DFT results

1. Mg substituting for Al at the (101)[010] symmetric tilt grain boundary in θ-CuAl2, solute concentration per unit boundary area: 1.08 nm⁻²: r2SCAN (remark: not checked against measurements; a lower structure of the clean boundary exists) lowest segregation energy relative to the same kind of site in bulk CuAl2 (negative if bound) -0.29 eV